HCHO on the bare molybdenum (110) surface, 0.89 intact molecules per nm²; r²SCAN+rVV10; closest bonding distance of adsorbate C to surface Mo 2.27 Å; closest bonding distance of adsorbate O to surface Mo 2.07 Å; closest bonding distance of adsorbate H to surface Mo 2.08 Å; largest change in d(C–O) from the free to the adsorbed molecule 0.234 Å; largest change in d(C–H) from the free to the adsorbed molecule 0.033 Å